Computed values

Crystal, Space group, Theory, Theoretical gap between filled and empty levels [eV]
triclinic Ge7S3SeTe3, P1, PBEsol, 0.000